Relaxed structures from a DFT study of OH on Se's site in free-standing monolayer GeSe (puckered)

They can include metastable forms and reference structures, such as a clean host or a free molecule. Learned potentials proposed many of the starting structures, and made any amorphous part.

A slab (Ge50HOSe49, net moment 1 μB), relaxed in HSE06:
101
Lattice="18.9911 0 0 0 23.0254 0 0 0 19" pbc="T T F"
Ge 18.822 22.953 8.026
Ge 15.15 22.904 8.054
Ge 7.565 0.005 8.242
Se 17.122 2.897 8.221
Ge 0.07 4.598 8.226
Ge 7.593 4.585 8.249
Ge 11.402 4.585 8.208
Ge 15.207 4.613 8.194
Ge 0.009 9.204 8.227
Ge 3.816 9.214 8.238
Ge 7.628 9.201 8.235
Ge 11.41 9.171 8.229
Ge 15.197 9.183 8.217
Ge 0.001 13.788 8.215
Ge 3.808 13.78 8.229
Ge 7.592 13.792 8.23
Ge 11.383 13.808 8.224
Ge 15.181 13.795 8.204
Ge 0.004 18.36 8.18
Ge 3.765 18.414 8.23
Ge 7.563 18.427 8.235
Ge 11.362 18.39 8.198
Ge 15.169 18.363 8.167
Se 17.032 21.139 8.172
Se 13.241 21.218 8.246
Ge 11.367 22.993 8.17
Ge 3.746 0.062 8.316
Se 9.499 2.854 8.333
Se 13.317 2.862 8.27
Ge 3.82 4.612 8.272
Se 1.916 7.486 8.349
Se 5.72 7.484 8.341
Se 17.103 7.467 8.342
Se 1.904 12.057 8.341
Se 9.491 12.071 8.348
Se 13.278 12.075 8.331
Se 17.087 12.067 8.327
Se 1.91 16.637 8.326
Se 13.261 16.647 8.311
Se 17.085 16.644 8.291
Se 9.45 16.679 8.339
Se 9.459 21.279 8.32
Se 5.696 2.859 8.402
Se 9.514 7.447 8.354
Se 13.31 7.442 8.359
Se 5.708 12.049 8.354
Se 5.662 16.701 8.367
Se 5.638 21.324 8.371
Se 1.814 21.379 8.439
Se 1.939 2.87 8.511
O 18.489 0.456 9.908
H 0.349 0.67 10.347
Se 15.228 0.476 10.498
Se 11.435 0.543 10.624
Ge 17.312 1.976 10.552
Se 18.961 18.916 10.634
Se 11.38 18.975 10.649
Se 15.182 18.961 10.619
Se 7.623 0.551 10.698
Ge 13.362 2.255 10.706
Se 11.424 5.119 10.671
Se 15.231 5.115 10.66
Se 0.008 5.18 10.673
Se 3.826 5.215 10.718
Se 7.613 5.169 10.698
Se 3.806 9.767 10.698
Se 7.617 9.759 10.694
Se 11.405 9.765 10.679
Se 15.191 9.774 10.668
Se 18.987 9.773 10.682
Se 3.796 14.353 10.685
Se 7.581 14.379 10.685
Se 11.376 14.383 10.679
Se 15.18 14.372 10.657
Se 18.981 14.364 10.669
Se 3.743 19.011 10.691
Se 7.566 19.006 10.687
Ge 13.28 20.702 10.718
Ge 17.073 20.673 10.666
Se 3.815 0.574 10.78
Ge 9.532 2.275 10.783
Ge 13.328 6.84 10.81
Ge 1.904 6.923 10.807
Ge 5.728 6.937 10.801
Ge 9.53 6.868 10.808
Ge 17.099 6.886 10.795
Ge 1.9 11.497 10.8
Ge 5.714 11.488 10.811
Ge 9.508 11.493 10.804
Ge 13.294 11.502 10.787
Ge 17.086 11.504 10.785
Ge 1.894 16.086 10.785
Ge 5.678 16.096 10.818
Ge 9.476 16.114 10.796
Ge 13.28 16.105 10.772
Ge 17.08 16.098 10.757
Ge 5.663 20.743 10.816
Ge 9.483 20.721 10.777
Ge 5.712 2.284 10.863
Ge 1.823 20.677 10.863
Ge 2.007 2.375 10.974

A slab (Ge50HOSe49, charge -1), relaxed in HSE06:
101
Lattice="18.9911 0 0 0 23.0254 0 0 0 19" pbc="T T F"
Ge 0.1 22.845 8.042
Ge 15.202 13.768 8.133
Ge 0.05 18.34 8.11
Ge 15.239 18.314 8.089
Ge 11.47 18.362 8.124
Ge 18.987 4.67 8.176
Ge 15.093 4.787 8.169
Ge 7.541 9.096 8.237
Ge 0.044 9.231 8.211
Ge 11.263 9.25 8.201
Ge 15.148 9.306 8.179
Se 13.268 12.06 8.239
Se 17.132 12.054 8.249
Ge 0.053 13.787 8.151
Ge 3.85 13.818 8.182
Ge 11.37 13.826 8.169
Ge 7.587 13.859 8.196
Se 13.345 16.59 8.221
Se 17.128 16.582 8.18
Se 1.983 16.655 8.225
Se 9.568 16.653 8.233
Ge 3.863 18.448 8.18
Ge 7.673 18.458 8.195
Se 1.975 21.133 8.173
Se 17.158 21.134 8.188
Se 5.813 21.194 8.212
Ge 7.695 22.958 8.227
Ge 11.506 23.023 8.214
Ge 15.342 22.968 8.154
Se 17.011 3.116 8.307
Ge 11.395 4.54 8.267
Se 13.209 7.602 8.264
Se 17.071 7.575 8.293
Ge 3.831 9.148 8.261
Se 1.958 12.074 8.293
Se 5.729 12.091 8.33
Se 9.459 12.116 8.292
Se 5.758 16.722 8.276
Se 9.629 21.261 8.278
Se 13.405 21.285 8.264
Ge 3.873 22.942 8.299
Se 9.494 2.801 8.408
Se 13.357 2.894 8.38
Ge 7.497 4.449 8.353
Se 5.661 7.362 8.44
Se 9.447 7.411 8.39
Se 1.922 7.467 8.395
Se 5.609 2.697 8.543
Ge 3.624 4.343 8.465
Se 1.598 2.766 8.698
O 0.105 0.095 9.98
H 18.179 23.022 10.276
Se 15.471 0.524 10.589
Se 18.89 5.293 10.643
Se 15.114 5.371 10.625
Se 11.343 9.84 10.648
Se 15.17 9.839 10.639
Se 15.224 14.32 10.585
Se 0.047 14.376 10.596
Se 3.851 14.414 10.624
Se 11.411 14.372 10.621
Se 7.627 14.455 10.643
Ge 17.12 16.08 10.646
Se 0.032 18.825 10.561
Se 11.518 18.934 10.574
Se 15.248 18.881 10.552
Se 3.828 19.015 10.634
Se 7.696 18.962 10.627
Ge 17.145 20.539 10.649
Se 3.86 0.148 10.745
Se 7.716 0.385 10.707
Se 11.556 0.519 10.671
Se 11.405 5.182 10.694
Ge 13.215 7.046 10.725
Se 0.02 9.818 10.658
Se 3.82 9.803 10.696
Se 7.585 9.78 10.664
Ge 9.449 11.549 10.748
Ge 17.101 11.548 10.715
Ge 13.257 11.566 10.704
Ge 1.943 16.129 10.683
Ge 13.333 16.064 10.684
Ge 5.735 16.181 10.728
Ge 9.54 16.173 10.696
Ge 1.901 20.678 10.651
Ge 9.593 20.656 10.728
Ge 13.396 20.676 10.699
Ge 5.701 20.832 10.696
Ge 9.583 2.17 10.841
Ge 13.563 2.216 10.809
Ge 17.085 2.706 10.764
Se 3.731 5.11 10.844
Se 7.569 5.074 10.782
Ge 9.459 6.829 10.845
Ge 17.024 7.065 10.757
Ge 1.93 11.54 10.755
Ge 5.719 11.524 10.784
Ge 0.655 1.884 10.905
Ge 5.662 6.798 10.902
Ge 1.877 6.909 10.854
Ge 5.632 1.919 10.958

A slab (Ge50HOSe49, charge +1), relaxed in rev-vdW-DF2:
101
Lattice="19.7983 0 0 0 21.4263 0 0 0 19" pbc="T T F"
Ge 19.73 0.08 8.129
Se 17.819 2.629 8.113
Ge 15.839 0.013 8.197
Se 1.995 2.631 8.151
Se 5.972 2.606 8.21
Se 9.912 2.569 8.233
Se 13.863 2.574 8.182
Ge 0.007 4.4 8.196
Ge 15.817 4.363 8.232
Se 5.93 6.826 8.24
Se 1.987 6.884 8.21
Se 9.913 6.875 8.232
Se 13.867 6.86 8.245
Se 17.806 6.903 8.181
Se 17.813 11.146 8.242
Se 17.812 15.4 8.245
Se 13.86 19.701 8.221
Se 17.827 19.677 8.22
Ge 7.916 0.048 8.295
Ge 11.879 0.038 8.271
Ge 3.936 0.108 8.317
Ge 11.891 4.329 8.263
Ge 4.015 4.376 8.26
Ge 7.964 4.351 8.273
Ge 3.961 8.629 8.297
Ge 7.936 8.609 8.332
Ge 11.904 8.626 8.317
Ge 15.829 8.646 8.275
Ge 19.796 8.655 8.273
Se 1.995 11.144 8.256
Se 5.961 11.142 8.288
Se 9.872 11.113 8.309
Se 13.821 11.16 8.257
Ge 0.009 12.895 8.304
Ge 3.974 12.903 8.335
Ge 7.917 12.896 8.342
Ge 11.854 12.898 8.338
Ge 15.828 12.904 8.314
Se 1.999 15.399 8.27
Se 13.845 15.413 8.291
Se 5.911 15.462 8.33
Se 9.871 15.467 8.312
Ge 0.007 17.141 8.286
Ge 3.949 17.194 8.335
Ge 11.861 17.199 8.328
Ge 15.829 17.15 8.285
Se 9.893 19.706 8.253
Se 5.896 19.751 8.29
Ge 7.902 17.226 8.353
Se 1.918 19.807 8.395
O 19.507 0.703 10.043
Ge 17.961 2.094 10.57
H 19.675 0.04 10.744
Se 15.89 0.449 10.704
Ge 13.908 2.208 10.7
Ge 6.019 2.254 10.74
Ge 2.191 2.484 10.659
Se 19.769 4.768 10.72
Ge 1.932 6.502 10.725
Ge 6.024 6.49 10.736
Ge 17.805 6.511 10.697
Ge 17.808 19.264 10.744
Ge 13.858 19.369 10.746
Se 7.94 0.441 10.813
Se 11.913 0.433 10.791
Se 3.975 0.589 10.821
Ge 9.945 2.185 10.752
Se 3.882 4.635 10.82
Se 7.949 4.745 10.804
Se 11.909 4.703 10.789
Se 15.884 4.672 10.756
Ge 13.898 6.44 10.76
Ge 9.96 6.489 10.751
Se 3.956 8.994 10.818
Se 11.885 8.983 10.845
Se 15.831 9.01 10.802
Se 19.795 8.988 10.802
Ge 5.926 10.739 10.805
Ge 9.901 10.709 10.821
Ge 1.98 10.753 10.774
Ge 13.864 10.764 10.778
Ge 17.814 10.759 10.761
Se 15.824 13.263 10.837
Se 19.795 13.268 10.827
Ge 1.976 15.02 10.791
Ge 5.938 15.029 10.844
Ge 13.84 15.018 10.808
Ge 17.818 15.017 10.771
Ge 9.884 15.06 10.827
Se 19.79 17.493 10.811
Se 11.896 17.607 10.842
Se 15.869 17.588 10.813
Ge 5.943 19.394 10.807
Ge 9.907 19.366 10.78
Se 7.896 8.932 10.865
Se 3.967 13.263 10.859
Se 7.915 13.296 10.864
Se 11.853 13.282 10.86
Se 3.907 17.621 10.87
Se 7.893 17.627 10.87
Ge 1.944 19.28 10.887

A slab (Ge50HOSe49, net moment 1 μB), relaxed in rev-vdW-DF2:
101
Lattice="19.7983 0 0 0 21.4263 0 0 0 19" pbc="T T F"
Ge 0.126 0.031 8.119
Se 1.985 2.604 8.145
Se 2.02 19.637 8.134
Se 5.936 2.567 8.19
Se 9.897 2.567 8.241
Se 1.966 6.855 8.235
Se 1.978 11.133 8.246
Se 5.95 11.131 8.25
Se 1.976 15.402 8.228
Se 5.963 15.395 8.24
Se 5.965 19.682 8.188
Se 9.911 19.705 8.244
Ge 3.992 21.419 8.178
Ge 7.933 0.039 8.274
Ge 11.891 0.046 8.317
Se 13.851 2.568 8.268
Se 17.791 2.559 8.348
Ge 3.965 4.347 8.262
Ge 7.915 4.325 8.289
Ge 11.877 4.329 8.319
Ge 19.759 4.322 8.289
Ge 15.81 4.351 8.342
Se 5.933 6.849 8.258
Se 9.888 6.837 8.257
Se 13.845 6.85 8.271
Se 17.804 6.856 8.26
Ge 3.948 8.606 8.302
Ge 7.92 8.601 8.316
Ge 11.852 8.617 8.324
Ge 15.822 8.61 8.325
Ge 19.783 8.613 8.306
Se 9.909 11.132 8.276
Se 13.849 11.132 8.274
Se 17.806 11.135 8.263
Ge 3.968 12.883 8.298
Ge 7.917 12.896 8.317
Ge 11.878 12.897 8.329
Ge 15.827 12.892 8.329
Ge 19.791 12.887 8.309
Se 9.93 15.429 8.265
Se 17.804 15.407 8.258
Se 13.889 15.453 8.298
Ge 3.97 17.145 8.26
Ge 7.94 17.17 8.297
Ge 11.895 17.202 8.333
Ge 15.857 17.202 8.336
Ge 19.794 17.156 8.286
Se 13.888 19.727 8.284
Ge 15.866 0.081 8.363
Se 17.884 19.786 8.356
O 0.518 0.363 10.071
H 19.474 0.615 10.545
Ge 1.825 1.96 10.589
Se 3.933 0.387 10.693
Ge 5.897 2.184 10.7
Ge 1.997 19.325 10.683
Ge 5.941 19.326 10.711
Se 7.891 0.424 10.791
Se 11.859 0.424 10.834
Ge 9.871 2.183 10.757
Ge 13.824 2.197 10.791
Se 0 4.714 10.799
Se 3.921 4.661 10.783
Se 7.895 4.684 10.812
Se 11.864 4.711 10.837
Ge 5.901 6.428 10.772
Ge 1.965 6.456 10.75
Ge 9.878 6.454 10.775
Ge 13.855 6.462 10.782
Ge 17.827 6.466 10.779
Se 0 8.99 10.826
Se 3.959 8.993 10.819
Se 7.915 8.985 10.832
Se 11.875 8.97 10.845
Se 15.833 8.991 10.843
Ge 1.98 10.75 10.764
Ge 5.937 10.746 10.769
Ge 9.898 10.733 10.79
Ge 13.852 10.74 10.79
Ge 17.814 10.747 10.78
Se 0.004 13.277 10.826
Se 3.967 13.27 10.816
Se 7.925 13.282 10.834
Se 11.89 13.293 10.847
Se 15.837 13.272 10.849
Ge 1.985 15.028 10.751
Ge 5.945 15.03 10.759
Ge 9.907 15.042 10.782
Ge 13.871 15.04 10.812
Ge 17.824 15.035 10.777
Se 0.013 17.536 10.801
Se 3.944 17.572 10.771
Se 7.913 17.569 10.812
Ge 9.892 19.335 10.764
Ge 13.858 19.351 10.796
Se 15.797 0.46 10.881
Ge 17.694 2.247 10.854
Se 15.864 4.667 10.869
Se 11.886 17.583 10.851
Se 15.889 17.609 10.862
Ge 17.861 19.331 10.852

A slab (Ge50HOSe49, charge -1), relaxed in rev-vdW-DF2:
101
Lattice="19.7983 0 0 0 21.4263 0 0 0 19" pbc="T T F"
Se 2.013 15.368 8.136
Se 17.786 15.367 8.136
Se 1.989 19.603 8.063
Se 17.811 19.605 8.062
Se 2.002 6.89 8.234
Se 17.796 6.891 8.234
Se 1.996 11.13 8.191
Se 5.974 11.13 8.216
Se 9.899 11.134 8.239
Se 13.824 11.13 8.217
Se 17.802 11.13 8.191
Ge 0 12.883 8.245
Se 5.96 15.418 8.208
Se 13.839 15.416 8.206
Se 9.899 15.453 8.226
Ge 0 17.093 8.162
Se 5.907 19.72 8.237
Se 13.892 19.72 8.238
Ge 3.904 0.045 8.317
Ge 15.895 0.046 8.318
Se 5.885 2.529 8.309
Se 9.899 2.533 8.298
Se 13.914 2.53 8.31
Se 1.917 2.611 8.35
Se 17.879 2.614 8.349
Ge 3.885 4.299 8.349
Ge 15.912 4.302 8.348
Ge -0.001 4.375 8.327
Se 5.959 6.841 8.273
Se 9.899 6.796 8.296
Se 13.838 6.842 8.272
Ge 0 8.633 8.291
Ge 3.997 8.619 8.303
Ge 7.941 8.575 8.32
Ge 11.856 8.576 8.32
Ge 15.801 8.62 8.303
Ge 3.991 12.883 8.263
Ge 7.937 12.906 8.297
Ge 11.861 12.906 8.297
Ge 15.807 12.883 8.263
Ge 3.974 17.168 8.275
Ge 7.92 17.212 8.309
Ge 11.878 17.21 8.308
Ge 15.824 17.167 8.274
Se 9.9 19.729 8.261
Ge 7.893 0.046 8.352
Ge 11.907 0.046 8.351
Ge 7.884 4.267 8.366
Ge 11.915 4.268 8.366
Ge 0.001 21.209 8.598
H -0.001 20.479 10.129
Ge 1.879 19.29 10.574
Ge 17.923 19.293 10.572
Ge 1.99 10.788 10.713
Ge 5.974 10.774 10.737
Ge 13.824 10.774 10.737
Ge 17.809 10.788 10.713
Ge 1.995 15.028 10.66
Ge 17.804 15.029 10.66
Ge 5.939 15.064 10.724
Ge 9.899 15.068 10.745
Ge 13.86 15.066 10.723
Se 0 17.436 10.67
Se 3.822 0.335 10.821
Se 15.978 0.334 10.821
Ge 5.796 2.07 10.815
Ge 9.9 2.138 10.81
Ge 14.003 2.07 10.815
Ge 9.898 6.405 10.815
Ge 5.945 6.465 10.793
Ge 13.852 6.467 10.792
Ge 2.036 6.559 10.76
Ge 17.762 6.56 10.76
Se 0 9.038 10.802
Se 3.979 9.032 10.818
Se 7.932 9.007 10.829
Se 11.865 9.007 10.829
Se 15.819 9.032 10.819
Ge 9.899 10.767 10.757
Se 0 13.271 10.755
Se 3.974 13.273 10.775
Se 7.928 13.302 10.809
Se 11.871 13.302 10.809
Se 15.824 13.273 10.775
Se 3.937 17.523 10.789
Se 15.863 17.522 10.787
Se 7.9 17.575 10.821
Se 11.898 17.573 10.819
Ge 5.863 19.332 10.754
Ge 9.901 19.318 10.772
Ge 13.937 19.328 10.754
Se 7.886 0.393 10.869
Se 11.914 0.393 10.868
O 19.796 1.422 10.905
Ge 1.626 2.303 10.938
Ge 18.169 2.304 10.938
Se 7.906 4.666 10.871
Se 11.892 4.667 10.872
Se 3.958 4.765 10.859
Se 15.839 4.767 10.858
Se 0 4.863 10.875
